Calculated properties

| Formula | System | Functional | Remark | Segregation energy at the preferred site with respect to the substitutional position in bulk Ru (negative = exothermic) [eV] |
|---|---|---|---|---|
| Sn at the coincidence interface of Ru(0001) with N-terminated WC-type TaN(0001) | one solute atom per 1.01 nm², matched at 16:13 surface cells, rotated by 13.9°, TaN strained by 2.2% and 2.2% | RPBE | not checked against measurements; an idealized interface, with no sites tried inside the TaN | -0.43 |